DFT results

Calculations on LaYO3 (Imma, #74) with HSE yield a calculated band gap of 5.24 eV.
Calculations on Sc2O2Se (P-3m1, #164) with EV93 yield a mean electron effective mass of 0.80 m_e.